[LDA] GeSi5N8 (space group I-4), Bi substituting for Si (site 2 of 2), 1 in 10: substitution energy = 6.30 eV
[PBE0@PBE] wurtzite aluminum phosphide, (11-20)-oriented surface, 7.7 Å film: electron affinity = 3.43 eV